Simulation summary

Compound, Symmetry, Functional, Surface energy [J/m^2]
tetragonal BaSr2Tc2O7 (001) surface, "I4/mmm, tetragonal", r2SCAN, 0.79